Simulation summary

## SnIrRuMg in F-43m
PET-OMat-S (machine-learned potential) results
longitudinal speed of sound in a polycrystal: 5.044 km/s
transverse speed of sound in a polycrystal: 2.796 km/s
elastic Debye temperature: 368.5 K

## PtCuF6 in P-1, Cr on the Pt site, site fraction 1/6
GGA-PBEsol results
remark: doubtful: the moment doesn't fit the electron count, so bands are partly filled on this k-mesh
net spin moment of the cell: 7.876 μB
largest spin moment on one atom: 1.645 μB